amorphous SiO2 surface with 4.1 fluorine atoms per square nanometer, etch step (*O)SiF3 + FNO(g) → *ONO + SiF4(g) (FNO breaking the last Si-O back bond; once the site has reacted with 2 HF), four-coordinate Si site, Si-F = 1.56/1.57/1.57 Å and Si-O = 1.60 Å in the initial state, 1.60 Å bond dissociates, 1.45 nm² periodic cell by r2SCAN+rVV10 (remark: one edge is a state of the slab's back; one patch of a glass that a learned potential made; one site of one small amorphous model; the surface is metastable, as it has a lower form) → vacuum-referenced highest occupied eigenvalue of the slab prior to the step -8.70 eV, slab LUMO energy vs. vacuum before the reaction step -2.14 eV, highest occupied eigenvalue of the reacted slab, referenced to the vacuum level, with no gas-phase products present -7.67 eV, vacuum-aligned lowest unoccupied level of the product slab, free of gaseous products -4.20 eV